Relaxed structures from a DFT study of interstitial C in Al2O3 (R-3c)

They can include metastable forms and reference structures, such as a clean host or a free molecule. Learned potentials proposed many of the starting structures, and made any amorphous part.

A periodic cell (Al76CO114, charge -1, net moment 1 μB), relaxed in DD-r2SCAN (32.2% exact exchange):
191
Lattice="4.7188 10.8976 -4.2966 7.0782 -9.5354 -4.2966 -11.797 -1.3622 -4.2966" pbc="T T T"
O -0.722 -1.468 -11.817
O 1.636 0.113 -11.82
O -0.938 1.371 -11.794
Al 0.003 0.007 -10.985
Al 0.005 -2.719 -10.507
Al -2.358 1.362 -10.496
Al 2.364 1.359 -10.537
O -1.631 -5.328 -9.656
O 0.913 -4.083 -9.667
O -1.628 -2.83 -9.669
O 3.074 -2.827 -9.676
O -3.976 -1.257 -9.675
O 5.438 -1.251 -9.673
O 0.724 -1.249 -9.671
O -1.442 0 -9.664
O 3.273 -0.003 -9.672
O -3.987 1.252 -9.66
O 0.725 1.255 -9.669
O 5.447 1.25 -9.668
O -1.641 2.835 -9.662
O 3.081 2.833 -9.668
O -3.809 4.084 -9.661
O 0.913 4.085 -9.663
O -1.642 5.339 -9.666
O -3.802 -4.078 -9.65
Al 0.007 -5.457 -8.826
Al -4.716 -5.449 -8.822
Al -2.35 -1.365 -8.829
Al 2.36 -1.356 -8.837
Al 7.076 -1.365 -8.833
Al -4.721 2.719 -8.822
Al -0.001 2.725 -8.824
Al 4.714 2.718 -8.835
Al -2.364 6.813 -8.834
Al -2.35 -4.093 -8.354
Al 2.343 -4.078 -8.36
Al -4.705 -0.004 -8.351
Al 0.005 0.004 -8.359
Al 4.722 -0.005 -8.366
Al 9.438 0.001 -8.357
Al -2.361 4.087 -8.353
Al 2.361 4.089 -8.357
Al -4.723 8.195 -8.363
Al -4.721 -8.174 -8.338
O -0.904 -9.544 -7.503
O -3.083 -8.281 -7.511
O -5.451 -6.705 -7.502
O -0.698 -6.677 -7.472
O -3.267 -5.446 -7.504
O 1.448 -5.44 -7.511
O -5.437 -4.211 -7.514
O -0.718 -4.189 -7.516
O 3.947 -4.169 -7.508
O -3.059 -2.621 -7.514
O 1.629 -2.609 -7.523
O 6.354 -2.609 -7.523
O -5.559 -1.412 -7.536
O -0.907 -1.359 -7.521
O 3.807 -1.366 -7.527
O 8.526 -1.348 -7.514
O -3.072 -0.111 -7.518
O 1.647 -0.114 -7.531
O 6.358 -0.114 -7.526
O -5.433 1.471 -7.515
O -0.72 1.474 -7.521
O 4.005 1.463 -7.538
O 8.712 1.472 -7.518
O -3.268 2.725 -7.511
O 1.45 2.729 -7.519
O 6.169 2.719 -7.519
O -5.439 3.978 -7.522
O -0.731 3.976 -7.529
O 3.999 3.972 -7.522
O 8.7 3.976 -7.509
O -7.792 5.565 -7.518
O -3.088 5.562 -7.525
O 1.635 5.565 -7.527
O -5.63 6.817 -7.523
O -0.921 6.813 -7.526
O -3.085 8.065 -7.529
Al -7.085 -6.816 -6.675
Al -2.353 -6.812 -6.68
Al 2.349 -6.811 -6.677
Al -4.691 -2.748 -6.682
Al -0.002 -2.722 -6.68
Al 4.72 -2.718 -6.688
Al 9.445 -2.709 -6.678
Al -7.092 1.346 -6.668
Al -2.35 1.362 -6.679
Al 2.369 1.361 -6.699
Al 7.087 1.353 -6.683
Al 4.715 5.444 -6.678
Al -4.721 5.451 -6.687
Al -0.013 5.454 -6.689
Al -2.363 9.535 -6.688
Al 2.36 -9.539 -6.206
Al -4.721 -5.459 -6.203
Al -0.002 -5.445 -6.2
Al 4.662 -5.407 -6.207
Al -7.046 -1.376 -6.23
Al -2.354 -1.363 -6.207
Al 2.357 -1.374 -6.215
Al 7.094 -1.368 -6.214
Al -9.437 2.725 -6.195
Al -4.715 2.723 -6.204
Al 0.012 2.723 -6.189
Al 4.745 2.71 -6.217
Al -2.367 6.815 -6.211
Al 2.351 6.81 -6.206
Al 7.073 6.806 -6.201
O 3.076 -8.064 -5.366
O 0.913 -6.813 -5.362
O 5.567 -6.782 -5.358
O -1.637 -5.556 -5.36
O 3.058 -5.553 -5.361
O -8.718 -3.974 -5.374
O -3.995 -3.983 -5.369
O 0.719 -3.979 -5.365
O 5.43 -3.97 -5.358
O -6.157 -2.732 -5.373
O -1.448 -2.728 -5.37
O 3.269 -2.726 -5.366
O -8.712 -1.453 -5.4
O -3.986 -1.482 -5.366
O 0.717 -1.485 -5.381
O 5.46 -1.491 -5.382
O -6.339 0.097 -5.372
O -1.636 0.106 -5.376
O 3.125 0.073 -5.388
O 0.928 1.317 -5.414
O 5.672 1.344 -5.396
O -3.801 1.355 -5.37
O -6.312 2.628 -5.353
O -1.631 2.616 -5.358
O 3.133 2.573 -5.402
O -3.996 4.205 -5.375
O 5.445 4.19 -5.369
O 0.694 4.253 -5.436
O 3.275 5.443 -5.38
O -1.467 5.464 -5.376
O 0.715 6.718 -5.381
O 5.439 6.696 -5.367
O 3.08 8.277 -5.366
O 0.908 9.532 -5.372
O 7.795 -5.555 -5.318
O -8.419 1.468 -5.197
Al -9.453 0.052 -4.625
Al 2.351 4.072 -4.595
Al 4.706 -8.176 -4.523
Al -2.36 -4.088 -4.529
Al 2.348 -4.082 -4.524
Al -4.721 -0.012 -4.538
Al 0.002 -0.002 -4.531
Al 4.789 -0.032 -4.55
Al -2.372 4.103 -4.532
Al 4.721 8.171 -4.534
Al 2.352 -6.812 -4.054
Al -4.72 -2.727 -4.06
Al -0.005 -2.727 -4.056
Al 4.72 -2.743 -4.056
Al 2.473 1.257 -4.095
Al -2.384 1.353 -4.061
Al -7.062 1.369 -4.013
Al 0.006 5.443 -4.049
Al 4.713 5.439 -4.047
C 1.359 2.937 -3.384
O 1.43 -0.076 -3.27
O 4.179 1.169 -3.288
O 1.631 -5.344 -3.215
O -0.915 -4.09 -3.219
O 3.799 -4.097 -3.218
O 1.633 -2.85 -3.219
O -3.086 -2.837 -3.223
O -5.444 -1.259 -3.224
O -0.738 -1.276 -3.219
O 4.013 -1.283 -3.222
O -3.29 -0.012 -3.224
O -5.435 1.247 -3.209
O -0.8 1.194 -3.196
O -3.11 2.836 -3.225
O 3.815 4.088 -3.205
O -1.026 4.157 -3.207
O 1.633 5.421 -3.218
O 2.237 2.176 -2.614
Al -2.366 -1.366 -2.385
Al 2.362 -1.372 -2.396
Al -0.191 2.737 -2.368
Al -0.013 -0.004 -1.909
O 0.913 -1.366 -1.076
O -1.656 -0.121 -1.064
O 0.612 1.442 -0.991

A periodic cell (Al76CO114, charge -2), relaxed in DD-r2SCAN (32.2% exact exchange):
191
Lattice="4.7188 10.8976 -4.2966 7.0782 -9.5354 -4.2966 -11.797 -1.3622 -4.2966" pbc="T T T"
O -0.727 -1.462 -11.819
O 1.62 0.095 -11.807
O -0.957 1.381 -11.777
Al 0.004 0.015 -10.99
Al 2.361 1.36 -10.617
Al 0.01 -2.712 -10.508
Al -2.357 1.368 -10.495
O -1.636 -5.289 -9.652
O 0.919 -4.078 -9.67
O -1.629 -2.813 -9.671
O 3.084 -2.826 -9.675
O -3.975 -1.253 -9.678
O 0.72 -1.253 -9.664
O 5.443 -1.255 -9.674
O -1.445 0.002 -9.664
O 3.277 0 -9.689
O 5.452 1.249 -9.673
O -3.982 1.255 -9.663
O 0.726 1.255 -9.678
O 3.077 2.832 -9.683
O -3.805 4.088 -9.662
O 0.909 4.087 -9.652
O -3.811 -4.06 -9.638
O -1.641 2.841 -9.648
O -1.644 5.346 -9.649
Al 0.007 -5.452 -8.831
Al -4.738 -5.42 -8.793
Al -2.352 -1.355 -8.83
Al 7.074 -1.372 -8.831
Al 2.363 -1.348 -8.847
Al -4.714 2.72 -8.823
Al 0.007 2.715 -8.82
Al 4.708 2.715 -8.849
Al -2.373 6.821 -8.833
Al 2.356 -4.079 -8.362
Al -4.714 -0.001 -8.354
Al 0.009 0.004 -8.366
Al 4.721 -0.005 -8.379
Al 9.434 0.004 -8.361
Al 2.362 4.078 -8.358
Al -4.723 8.221 -8.361
Al -4.734 -8.156 -8.322
Al -2.354 -4.084 -8.349
Al -2.348 4.091 -8.343
O 4.007 1.458 -7.55
O -0.888 -9.532 -7.517
O -3.09 -8.266 -7.525
O -5.47 -6.692 -7.47
O -0.695 -6.658 -7.462
O -3.273 -5.424 -7.481
O 1.455 -5.431 -7.51
O -5.453 -4.2 -7.507
O -0.717 -4.181 -7.518
O 3.972 -4.178 -7.512
O -3.064 -2.617 -7.51
O 1.635 -2.613 -7.527
O 6.356 -2.614 -7.52
O -5.555 -1.415 -7.54
O -0.912 -1.358 -7.523
O 3.809 -1.365 -7.532
O 8.523 -1.342 -7.515
O -3.076 -0.11 -7.522
O 1.65 -0.118 -7.54
O 6.357 -0.117 -7.531
O -5.412 1.483 -7.516
O -0.722 1.47 -7.526
O 8.708 1.473 -7.524
O -3.256 2.73 -7.509
O 1.449 2.722 -7.521
O 6.172 2.717 -7.533
O -5.417 3.993 -7.531
O -0.718 3.974 -7.505
O 4.006 3.97 -7.538
O 8.694 3.982 -7.507
O 1.636 5.547 -7.51
O -7.785 5.578 -7.516
O -3.08 5.563 -7.518
O -5.625 6.824 -7.524
O -0.914 6.806 -7.516
O -3.08 8.06 -7.528
Al -7.095 -6.811 -6.664
Al -2.36 -6.813 -6.685
Al 2.352 -6.805 -6.683
Al -4.699 -2.743 -6.676
Al -0.001 -2.722 -6.687
Al 4.72 -2.716 -6.687
Al 9.452 -2.687 -6.676
Al -7.094 1.375 -6.678
Al -2.347 1.359 -6.682
Al 2.375 1.358 -6.69
Al 7.088 1.355 -6.692
Al 0.003 5.44 -6.662
Al 4.712 5.431 -6.676
Al -4.715 5.46 -6.688
Al -2.37 9.545 -6.702
Al -7.049 -1.361 -6.26
Al 2.357 -9.537 -6.212
Al -4.727 -5.46 -6.187
Al -0.006 -5.444 -6.199
Al 4.687 -5.418 -6.203
Al -2.361 -1.37 -6.209
Al 2.349 -1.369 -6.219
Al 7.088 -1.361 -6.212
Al -4.704 2.732 -6.207
Al 0.025 2.715 -6.174
Al 4.746 2.713 -6.23
Al -9.515 2.798 -6.176
Al -2.355 6.812 -6.212
Al 2.362 6.782 -6.186
Al 7.07 6.804 -6.204
O 3.078 -8.063 -5.371
O 0.916 -6.813 -5.369
O 5.562 -6.78 -5.362
O -1.642 -5.555 -5.354
O 3.064 -5.551 -5.367
O -8.723 -3.985 -5.377
O -4.002 -3.982 -5.36
O 0.714 -3.985 -5.364
O 5.422 -3.958 -5.355
O -6.161 -2.726 -5.377
O -1.459 -2.739 -5.371
O 3.26 -2.724 -5.37
O -8.693 -1.499 -5.389
O -3.993 -1.479 -5.365
O 0.699 -1.503 -5.404
O 5.449 -1.479 -5.386
O -6.36 0.114 -5.382
O -1.648 0.098 -5.383
O 3.1 0.081 -5.389
O 0.909 1.295 -5.438
O 5.683 1.347 -5.422
O -3.8 1.355 -5.37
O -1.629 2.607 -5.359
O 3.135 2.579 -5.439
O -3.981 4.211 -5.374
O 0.731 4.2 -5.353
O 5.466 4.191 -5.391
O 3.281 5.422 -5.363
O -1.447 5.452 -5.37
O 0.719 6.702 -5.373
O 5.439 6.7 -5.369
O 3.073 8.267 -5.36
O 0.898 9.524 -5.377
O -6.285 2.647 -5.346
O 7.752 -5.51 -5.244
O -8.421 1.597 -5.201
Al -9.473 0.114 -4.896
Al 4.762 -0.004 -4.574
Al 4.712 -8.172 -4.528
Al -2.368 -4.094 -4.519
Al 2.346 -4.086 -4.527
Al -4.736 -0.004 -4.542
Al -0.014 -0.021 -4.549
Al 2.408 3.988 -4.473
Al -2.356 4.093 -4.528
Al 4.721 8.179 -4.531
Al 2.352 -6.813 -4.06
Al -4.727 -2.73 -4.057
Al -0.014 -2.735 -4.058
Al 4.706 -2.727 -4.059
Al -2.386 1.348 -4.061
Al 2.377 1.289 -4.06
Al 4.732 5.457 -4.059
Al -7.081 1.384 -4.017
Al 0.028 5.434 -4.038
O 1.365 -0.173 -3.321
O 4.237 1.215 -3.348
O 1.63 -5.347 -3.219
O -0.919 -4.1 -3.213
O 3.796 -4.09 -3.218
O -3.098 -2.854 -3.217
O 1.626 -2.865 -3.223
O -5.448 -1.258 -3.23
O -0.78 -1.3 -3.227
O 4.001 -1.267 -3.233
O -3.298 -0.015 -3.225
O -0.802 1.186 -3.209
O -5.438 1.253 -3.215
O -3.103 2.837 -3.23
O -0.979 4.127 -3.205
O 3.895 4.121 -3.221
O 1.636 5.442 -3.206
C 1.588 2.836 -3.121
Al -2.387 -1.383 -2.386
Al 2.35 -1.381 -2.402
O 2.298 1.749 -2.391
Al -0.117 2.71 -2.374
Al -0.038 -0.021 -1.928
O 0.904 -1.368 -1.083
O -1.675 -0.132 -1.071
O 0.516 1.425 -0.95

A periodic cell (Al76CO114, charge -1, net moment 1 μB), relaxed in r2SCAN:
191
Lattice="4.7594 10.9914 -4.332 7.1392 -9.6175 -4.332 -11.8986 -1.3739 -4.332" pbc="T T T"
O -0.73 -1.477 -11.915
O 1.646 0.116 -11.921
O -0.952 1.389 -11.882
Al 0.002 0.011 -11.079
Al 0.008 -2.739 -10.593
Al -2.378 1.377 -10.578
Al 2.383 1.375 -10.641
O 3.104 -2.852 -9.758
O -4.007 -1.264 -9.757
O 0.731 -1.258 -9.752
O 5.487 -1.261 -9.757
O 3.302 0.001 -9.763
O 0.732 1.267 -9.75
O 5.492 1.262 -9.756
O 3.106 2.858 -9.753
O -1.645 -5.353 -9.73
O -3.836 -4.102 -9.723
O 0.923 -4.116 -9.749
O -1.64 -2.845 -9.749
O -1.454 0.003 -9.742
O -4.019 1.265 -9.74
O -1.656 2.862 -9.732
O -3.842 4.121 -9.738
O 0.92 4.122 -9.736
O -1.659 5.389 -9.736
Al -4.768 -5.475 -8.877
Al 0.009 -5.498 -8.901
Al -2.369 -1.372 -8.903
Al 2.383 -1.366 -8.92
Al 7.137 -1.376 -8.91
Al -4.759 2.744 -8.896
Al 0.001 2.747 -8.896
Al 4.754 2.741 -8.918
Al -2.387 6.876 -8.907
Al -4.769 -8.231 -8.384
Al -2.372 -4.12 -8.414
Al 2.368 -4.114 -8.428
Al -4.741 -0.001 -8.42
Al 0.006 0.004 -8.428
Al 4.765 -0.007 -8.442
Al 9.519 0.006 -8.427
Al -2.377 4.124 -8.413
Al 2.382 4.123 -8.424
Al -4.766 8.271 -8.433
O -0.916 -9.619 -7.584
O -3.11 -8.346 -7.573
O -3.298 -5.479 -7.552
O 1.46 -5.486 -7.576
O -5.491 -4.241 -7.571
O -0.723 -4.223 -7.577
O 3.99 -4.208 -7.571
O -3.085 -2.639 -7.572
O 1.645 -2.633 -7.59
O 6.41 -2.63 -7.585
O -5.599 -1.426 -7.602
O -0.915 -1.37 -7.583
O 3.841 -1.38 -7.597
O 8.599 -1.354 -7.578
O -3.096 -0.109 -7.579
O 1.661 -0.115 -7.596
O 6.413 -0.114 -7.592
O -5.473 1.487 -7.579
O -0.72 1.486 -7.576
O 4.043 1.474 -7.609
O 8.787 1.487 -7.582
O 6.223 2.742 -7.587
O -3.293 2.752 -7.57
O 1.464 2.751 -7.579
O -5.483 4.015 -7.584
O -0.732 4.009 -7.58
O 4.034 4.004 -7.586
O 8.772 4.013 -7.569
O -7.859 5.616 -7.578
O -3.113 5.612 -7.583
O 1.649 5.608 -7.581
O -5.678 6.878 -7.586
O -0.927 6.871 -7.583
O -3.112 8.137 -7.595
O -5.506 -6.755 -7.543
O -0.713 -6.733 -7.545
Al 2.396 1.372 -6.773
Al -2.387 9.624 -6.756
Al -7.152 -6.873 -6.724
Al -2.378 -6.867 -6.736
Al 2.368 -6.87 -6.739
Al -4.732 -2.768 -6.735
Al -0.002 -2.745 -6.739
Al 4.763 -2.74 -6.746
Al 9.528 -2.712 -6.734
Al -7.15 1.363 -6.74
Al -2.368 1.376 -6.734
Al 7.15 1.366 -6.745
Al -4.76 5.501 -6.745
Al -0.008 5.497 -6.735
Al 4.754 5.485 -6.733
Al 2.378 -9.619 -6.26
Al -0.004 -5.493 -6.251
Al 4.705 -5.454 -6.253
Al -7.11 -1.384 -6.29
Al -2.375 -1.374 -6.254
Al 2.376 -1.394 -6.273
Al 7.156 -1.376 -6.264
Al -4.754 2.749 -6.252
Al 4.79 2.732 -6.272
Al -2.383 6.873 -6.261
Al 7.13 6.861 -6.25
Al -4.766 -5.505 -6.24
Al 0.018 2.744 -6.231
Al -9.557 2.813 -6.229
Al 2.375 6.861 -6.248
O -8.79 -1.472 -5.453
O 3.164 0.062 -5.451
O 5.729 1.356 -5.451
O 3.162 2.584 -5.453
O 3.102 -8.132 -5.413
O 0.919 -6.872 -5.412
O 5.612 -6.833 -5.397
O -1.652 -5.604 -5.403
O 3.083 -5.601 -5.408
O -8.796 -4.01 -5.42
O -4.033 -4.015 -5.408
O 0.722 -4.016 -5.41
O 5.473 -4 -5.399
O -6.212 -2.751 -5.418
O -1.463 -2.754 -5.412
O 3.295 -2.752 -5.412
O -4.022 -1.49 -5.409
O 0.718 -1.506 -5.439
O 5.509 -1.504 -5.431
O -6.404 0.106 -5.424
O -1.648 0.108 -5.418
O 0.948 1.331 -5.443
O -3.831 1.37 -5.413
O -1.641 2.637 -5.399
O -6.373 2.652 -5.4
O -4.027 4.242 -5.417
O 5.495 4.223 -5.416
O 0.713 4.27 -5.448
O -1.472 5.508 -5.417
O 3.302 5.48 -5.415
O 0.723 6.77 -5.421
O 5.483 6.752 -5.41
O 3.104 8.347 -5.408
O 0.914 9.614 -5.419
O 7.846 -5.576 -5.315
O -8.525 1.497 -5.289
Al -9.551 0.058 -4.714
Al 4.747 -8.243 -4.563
Al -2.383 -4.124 -4.564
Al 2.365 -4.121 -4.564
Al -4.766 -0.004 -4.579
Al 0.003 -0.014 -4.573
Al 4.844 -0.032 -4.597
Al -2.387 4.135 -4.568
Al 2.389 4.075 -4.599
Al 4.76 8.243 -4.573
Al 2.499 1.228 -4.168
Al 2.372 -6.871 -4.088
Al -0.009 -2.754 -4.087
Al 4.754 -2.766 -4.088
Al -4.763 -2.749 -4.089
Al -7.139 1.386 -4.066
Al -2.394 1.367 -4.087
Al 0.011 5.492 -4.076
Al 4.754 5.488 -4.08
O -5.492 -1.265 -3.255
O 4.048 -1.292 -3.253
O 1.431 -0.142 -3.331
O 4.24 1.185 -3.34
O -3.132 2.861 -3.251
C 1.457 2.957 -3.292
O 1.642 -5.396 -3.241
O -0.926 -4.129 -3.242
O 3.829 -4.132 -3.243
O -3.116 -2.865 -3.246
O 1.643 -2.888 -3.246
O -0.759 -1.29 -3.249
O -3.317 -0.007 -3.25
O -0.78 1.22 -3.226
O -5.489 1.261 -3.245
O 3.857 4.125 -3.233
O -1.018 4.187 -3.23
O 1.645 5.478 -3.231
O 2.212 1.988 -2.638
Al -2.392 -1.381 -2.407
Al 2.38 -1.397 -2.422
Al -0.168 2.778 -2.36
Al -0.016 -0.004 -1.929
O 0.917 -1.378 -1.087
O -1.673 -0.12 -1.077
O 0.589 1.46 -0.978

A periodic cell (Al76CO114, charge -2), relaxed in r2SCAN:
191
Lattice="4.7594 10.9914 -4.332 7.1392 -9.6175 -4.332 -11.8986 -1.3739 -4.332" pbc="T T T"
O -0.734 -1.475 -11.916
O 1.634 0.095 -11.902
O -0.965 1.393 -11.874
Al 0.003 0.015 -11.082
Al 2.381 1.371 -10.703
Al 0.01 -2.736 -10.592
Al -2.377 1.38 -10.579
O 3.11 -2.851 -9.755
O -1.643 -2.837 -9.751
O -4.01 -1.263 -9.758
O 5.49 -1.266 -9.754
O 3.306 -0.001 -9.769
O 0.732 1.265 -9.757
O 5.499 1.26 -9.752
O 3.103 2.857 -9.762
O -1.65 -5.335 -9.732
O -3.844 -4.095 -9.717
O 0.928 -4.114 -9.75
O 0.726 -1.264 -9.743
O -1.457 0.002 -9.744
O -4.016 1.266 -9.742
O -1.656 2.865 -9.727
O -3.838 4.123 -9.741
O 0.917 4.122 -9.731
O -1.659 5.392 -9.728
Al -4.779 -5.467 -8.867
Al 0.008 -5.499 -8.906
Al -2.372 -1.367 -8.904
Al 2.384 -1.36 -8.922
Al 7.135 -1.383 -8.905
Al -4.754 2.744 -8.898
Al 0.007 2.738 -8.895
Al 4.749 2.738 -8.924
Al -2.394 6.88 -8.908
Al -4.774 -8.226 -8.389
Al -2.374 -4.12 -8.416
Al 2.376 -4.114 -8.428
Al -4.754 -0.002 -8.421
Al 0.009 0.003 -8.433
Al 4.762 -0.005 -8.446
Al 9.516 0.005 -8.427
Al -2.368 4.126 -8.409
Al 2.382 4.113 -8.425
Al -4.764 8.292 -8.428
O -0.895 -9.614 -7.577
O -3.117 -8.337 -7.584
O 1.467 -5.478 -7.572
O -5.5 -4.237 -7.569
O -0.723 -4.217 -7.58
O 4.007 -4.214 -7.574
O -3.09 -2.639 -7.571
O 1.65 -2.636 -7.589
O 6.411 -2.636 -7.582
O -5.601 -1.427 -7.601
O -0.92 -1.37 -7.585
O 3.842 -1.377 -7.593
O 8.596 -1.353 -7.577
O -3.102 -0.111 -7.583
O 1.664 -0.119 -7.602
O 6.412 -0.118 -7.593
O -5.458 1.496 -7.578
O -0.728 1.483 -7.588
O 4.042 1.471 -7.613
O 8.783 1.486 -7.586
O 1.462 2.745 -7.582
O 6.225 2.741 -7.595
O -3.284 2.754 -7.57
O -5.463 4.028 -7.593
O -0.724 4.008 -7.566
O 4.041 4.004 -7.6
O 8.769 4.016 -7.569
O -7.852 5.626 -7.578
O -3.107 5.611 -7.58
O 1.65 5.595 -7.571
O -5.674 6.883 -7.586
O -0.922 6.865 -7.577
O -3.107 8.13 -7.591
O -5.517 -6.75 -7.531
O -0.701 -6.715 -7.523
O -3.301 -5.471 -7.542
Al -2.391 9.627 -6.758
Al -7.157 -6.87 -6.721
Al -2.381 -6.872 -6.741
Al 2.373 -6.864 -6.74
Al -4.739 -2.767 -6.733
Al -0.001 -2.746 -6.744
Al 4.761 -2.739 -6.744
Al 9.533 -2.71 -6.733
Al -7.154 1.385 -6.736
Al -2.367 1.371 -6.739
Al 2.396 1.37 -6.748
Al 7.149 1.367 -6.749
Al -4.755 5.507 -6.745
Al 0.002 5.487 -6.719
Al 4.753 5.478 -6.733
Al 2.377 -9.618 -6.261
Al 4.729 -5.465 -6.252
Al -7.109 -1.373 -6.31
Al -2.381 -1.382 -6.258
Al 2.369 -1.381 -6.269
Al 7.149 -1.373 -6.26
Al 4.788 2.736 -6.28
Al -4.745 2.755 -6.256
Al -2.375 6.871 -6.261
Al 7.131 6.863 -6.253
Al -4.768 -5.508 -6.236
Al -0.007 -5.492 -6.248
Al 0.025 2.739 -6.223
Al -9.599 2.82 -6.226
Al 2.383 6.84 -6.234
O 0.916 1.307 -5.481
O 5.733 1.359 -5.467
O 3.162 2.601 -5.484
O 3.105 -8.132 -5.416
O 0.925 -6.871 -5.413
O 5.612 -6.839 -5.407
O -1.656 -5.603 -5.397
O 3.091 -5.599 -5.411
O -8.798 -4.018 -5.422
O -4.037 -4.017 -5.404
O 0.72 -4.019 -5.408
O 5.468 -3.992 -5.399
O -1.472 -2.763 -5.415
O -6.214 -2.75 -5.421
O 3.288 -2.747 -5.414
O -8.769 -1.511 -5.434
O -4.027 -1.492 -5.409
O 0.704 -1.517 -5.449
O 5.495 -1.491 -5.431
O -6.414 0.115 -5.426
O -1.662 0.099 -5.427
O 3.126 0.082 -5.433
O -3.832 1.367 -5.414
O -1.643 2.63 -5.403
O -6.34 2.669 -5.391
O -4.015 4.247 -5.418
O 0.737 4.237 -5.397
O 5.514 4.227 -5.436
O -1.46 5.5 -5.414
O 3.31 5.469 -5.406
O 0.725 6.76 -5.417
O 5.486 6.757 -5.413
O 3.1 8.338 -5.404
O 0.906 9.606 -5.421
O 7.819 -5.557 -5.286
O -8.493 1.609 -5.241
Al -9.555 0.114 -4.94
Al 4.753 -8.241 -4.568
Al -2.388 -4.129 -4.557
Al 2.366 -4.122 -4.567
Al -4.777 -0.005 -4.581
Al -0.014 -0.023 -4.589
Al 4.802 -0.003 -4.614
Al -2.376 4.128 -4.567
Al 4.761 8.249 -4.57
Al 2.429 4.022 -4.511
Al 2.372 -6.872 -4.091
Al -4.768 -2.754 -4.089
Al -0.015 -2.759 -4.089
Al 4.746 -2.751 -4.09
Al 2.393 1.304 -4.094
Al -2.406 1.36 -4.092
Al 0.028 5.481 -4.069
Al 4.773 5.504 -4.09
Al -7.143 1.395 -4.048
O 4.276 1.224 -3.376
O -5.495 -1.268 -3.257
O -0.787 -1.312 -3.253
O 4.035 -1.278 -3.26
O 1.376 -0.175 -3.349
O -3.327 -0.015 -3.252
O -3.13 2.861 -3.257
O 1.644 -5.393 -3.246
O -0.928 -4.136 -3.239
O 3.829 -4.125 -3.245
O -3.124 -2.878 -3.244
O 1.64 -2.89 -3.25
O -0.807 1.196 -3.236
O -5.485 1.264 -3.242
C 1.598 2.87 -3.151
O -0.987 4.163 -3.233
O 3.929 4.155 -3.249
O 1.649 5.49 -3.232
Al -2.408 -1.395 -2.407
Al 2.369 -1.392 -2.425
O 2.322 1.762 -2.413
Al -0.116 2.734 -2.399
Al -0.039 -0.021 -1.941
O 0.911 -1.379 -1.091
O -1.689 -0.133 -1.079
O 0.522 1.437 -0.957
